Computed values

compound & symmetry & system & method & result \\
\hline
MgHg5S3Se3 & P3m1 & - & DFT-HSE06 & mean electron effective mass 0.05 electron masses \\
ScAgNiSn & F$\bar{4}$3m, #216 & - & DFT-PBEsol & density of states within about 0.2 eV of the Fermi level 0.424 states/eV per atom; mean Fermi velocity 4.437 10⁵ m/s; shear modulus (Hill average) 28.26 GPa; Young's modulus (Hill average) 78.61 GPa; elastic constant C11 131.6 GPa; elastic constant C12 114.4 GPa \\
monoclinic InNbO$_{4}$ & - & under an applied pressure of 4 GPa & DFT-HSE06 & longest distance from O to its first shell of neighbours 2.135 Å; change in volume -2.028 % \\
CsAuCdTe$_{2}$ & Cmme, #67 & - & SevenNet-0 (machine-learned potential) & formation energy -0.6 eV per atom \\
AgCuAl$_{2}$ & R3m, #160 & - & DFT-HSE06 & calculated band gap 0.0 eV \\
ScInSe2 & R3m & - & SevenNet-l3i5 (machine-learned potential) & bulk modulus 32 GPa \\
MgTe & R$\bar{3}$m, #166 & -2% [11$\bar{2}$0] uniaxial strain & r2SCAN+D4 & energy relative to the unstrained cell 1.586 meV/atom; uniaxial stress, positive in tension -0.764 GPa \\
KrCl$_{2}$ & P4$_{2}$/mnm, #136 & - & G0W0+BSE & binding energy of the lowest direct exciton 4.549 eV; refractive index at 589 nm with excitons 1.455 \\